First-principles data

crystal; system; method; remark; atoms-in-molecules (AIM) charge on Mo in the ground state [e]; atoms-in-molecules (AIM) charge on Mo with the core vacancy present and its charge counted [e]
0.5 ML O(3-fold hollow)/Mo(110)-(2×1); "surface Mo atom (bonded to H, O and 10 Mo, and to Si of the adsorbate; 1.1 Å below the adsorbate-free surface's top heavy atom) beside reacted trisilylamine (split into H6NSi3 (on Mo and O) and 3 × H (on Mo)), coverage 0.89 per nm²"; r²SCAN on r²SCAN+rVV10 geometries; other products may be lower; 0.44; -0.04